First-principles data

r2SCAN predicts that Ca2Y2O5 in #55 has a calculated least direct gap of 3.56 eV.